DFT results

With GFN1-xTB (tight binding), we obtain for Sn3Ge5 (P3m1) (at 0.5 GPa) a lowest optical phonon frequency at Γ (imaginary shown as negative) of 18.14 cm-1.